(112̄2)[11̄00] symmetric tilt grain boundary of hcp Hf
functional: PBEsol + Landauer transport
remark: the same calculation in r2SCAN missed its lab check
Sharvin-corrected specific resistance: 3.12 fΩ m²
R̄: 62.8 %
Landauer G/A: 0.2011 ×10¹⁵ S/m²

(101)/[010] STGB in C11b WSi₂
functional: PBEsol + Landauer transport
remark: the same calculation in r2SCAN missed its lab check on pure metals' clean boundaries; sensitive to the cell, as the crystal has few channels
Sharvin-corrected specific resistance: 3.13 fΩ m²
R̄: 32.8 %
Landauer G/A: 0.1047 ×10¹⁵ S/m²

bcc Mo(110)/hcp Ru(0001) (7 ML)/bcc Mo(110) junction, bottom-to-top order, 14:15:14 commensurate interface supercell (surface cells per layer), max. strain 1.8%, layer-to-layer twist of close-packed rows 11°, then 11°
functional: PBEsol + Landauer transport
remark: the same calculation in r2SCAN missed its lab check on sharp joins of pure metals; an idealized interface
Sharvin-corrected specific resistance: 1.44 fΩ m²
R̄: 63.5 %
Landauer G/A: 0.4418 ×10¹⁵ S/m²

the asymmetric 25.3° tilt grain boundary about [0001], (1 -1 0 0)/(7 -4 -3 0) in hcp Ru
functional: r2SCAN + Landauer transport
remark: this method missed its lab check
Sharvin-corrected specific resistance: 0.842 fΩ m²
average probability that an electron coming from the (1 1̄ 0 0) grain is reflected: 53.5 %
average probability that an electron coming from the (7 4̄ 3̄ 0) grain is reflected: 56.0 %
Landauer G/A: 0.6508 ×10¹⁵ S/m²

hcp Re twin boundary with twin plane (314̄2)
functional: r2SCAN + Landauer transport
remark: this method missed its lab check; may not be converged
Sharvin-corrected specific resistance: 1.71 fΩ m²
R̄: 66.3 %
Landauer G/A: 0.3875 ×10¹⁵ S/m²

the Σ49 (9-14)[11-2] symmetric tilt grain boundary in bcc W
functional: PBEsol + Landauer transport
remark: the same calculation in r2SCAN missed its lab check
Sharvin-corrected specific resistance: 1.51 fΩ m²
R̄: 58.6 %
Landauer G/A: 0.3887 ×10¹⁵ S/m²

fcc Cu(111) / bcc Mo(110) junction, mean of 3 small samples, listed from the bottom up, matched at 10:8 surface cells, strained by up to 0.9%, each crystal's close-packed rows turned from the last one's by 6°, with about 50% of the atoms exchanged at random between the two interfacial planes
functional: r2SCAN + Landauer transport
remark: this method missed its lab check on sharp joins of pure metals; the mixing is imposed, and needn't be stable
Sharvin-corrected specific resistance: 1.34 fΩ m²

(0 1 1̄)/(1 5 6̄) asymmetric tilt grain boundary with a 8.9° misorientation about [111] in fcc Rh
functional: PBEsol + Landauer transport
remark: the same calculation in r2SCAN missed its lab check; a lower structure may exist
Sharvin-corrected specific resistance: 0.176 fΩ m²
average probability that an electron coming from the (0 1 1̄) grain is reflected: 28.3 %
average probability that an electron coming from the (1 5 6̄) grain is reflected: 29.3 %
Landauer G/A: 1.639 ×10¹⁵ S/m²

(22-41)[1-100] symmetric tilt grain boundary in AlB2-type TiB2
functional: r2SCAN + Landauer transport
remark: this method missed its lab check on pure metals' clean boundaries
Sharvin-corrected specific resistance: 2.97 fΩ m²
R̄: 50.8 %
Landauer G/A: 0.1709 ×10¹⁵ S/m²

fcc Ir(111) / δ-Ni2Si(010) junction, bottom-up sequence, lattice matching 11:2 (surface cells), largest strain 2%, in-plane rotation of close-packed rows 1° per successive crystal
functional: r2SCAN + Landauer transport
remark: this method missed its lab check on sharp joins of pure metals; an idealized interface; may not be converged
Sharvin-corrected specific resistance: 1.16 fΩ m²
mean reflection coefficient for electrons arriving from the bottom Ir layer: 76.0 %
mean backscattering probability for electrons from the upper Ni₂Si: 30.5 %
Landauer G/A: 0.4578 ×10¹⁵ S/m²

fcc-Cu(111)/CsCl-structured RuAl(110) heterointerface, bottom-up sequence, lattice matching 12:5 (surface cells), largest strain 1.9%, in-plane rotation of close-packed rows 5° per successive crystal
functional: PBEsol + Landauer transport
remark: the same calculation in r2SCAN missed its lab check on sharp joins of pure metals; an idealized interface; its magnetic state is unsure
Sharvin-corrected specific resistance: 0.980 fΩ m²
mean reflection coefficient for electrons arriving from the bottom Cu layer: 50.2 %
mean backscattering probability for electrons from the upper RuAl: 58.6 %
Landauer G/A: 0.5553 ×10¹⁵ S/m²

melt-quenched Ti₂ON film of about 10 Å thickness between two fcc Ir(111) crystals, lowest-energy of 3 small models, layers bottom-up, close-packed directions parallel, leads aligned
functional: LDA + Landauer transport
remark: the same calculation in r2SCAN missed its lab check on sharp joins of pure metals; a learned potential made the glass; its magnetic state is unsure
Sharvin-corrected specific resistance: 5.01 fΩ m²
R̄: 90.7 %
Landauer G/A: 0.1809 ×10¹⁵ S/m²

bcc W(001) / 4 atomic planes of rock-salt TiN(001) / bcc W(001) junction, bottom-up layer order, up to 2.9% applied strain, close-packed rows parallel
functional: PBEsol + Landauer transport
remark: the same calculation in r2SCAN missed its lab check on sharp joins of pure metals; an idealized interface
Sharvin-corrected specific resistance: 6.03 fΩ m²
R̄: 86.3 %
Landauer G/A: 0.1430 ×10¹⁵ S/m²

Ir/TaN/Ir trilayer of fcc Ir(111) and Ta-terminated rock-salt TaN(111), 11 atomic planes thick, bottom layer first, near-coincidence cell with 4, 3 and 4 surface unit cells, strain no more than 0.7%, twist angles between neighbouring crystals' close-packed directions θ1 = 30°, θ2 = 30°, leads mutually twinned
functional: r2SCAN + Landauer transport
remark: this method missed its lab check on sharp joins of pure metals; an idealized interface
Sharvin-corrected specific resistance: 1.76 fΩ m²
R̄: 76.8 %
Landauer G/A: 0.4369 ×10¹⁵ S/m²

(1̄ 5 4̄)/(1̄ 2 1̄) asymmetric tilt grain boundary with a 19.1° misorientation about [111] in fcc Ir
functional: LAK + Landauer transport
remark: the same calculation in r2SCAN missed its lab check
Sharvin-corrected specific resistance: 0.633 fΩ m²
average probability that an electron coming from the (1̄ 5 4̄) grain is reflected: 55.5 %
average probability that an electron coming from the (1̄ 2 1̄) grain is reflected: 55.4 %
Landauer G/A: 0.8766 ×10¹⁵ S/m²

metal-to-metal interface of fcc Cu(111) with an interfacial C dose of 12 × 10¹⁴ at/cm², listed bottom first, close-packed rows parallel across the junction, the two leads twinned
functional: r2SCAN + Landauer transport
remark: this method missed its lab check on sharp joins of pure metals; an idealized interface; a lower structure may exist
Sharvin-corrected specific resistance: 0.828 fΩ m²
R̄: 48.0 %
Landauer G/A: 0.5800 ×10¹⁵ S/m²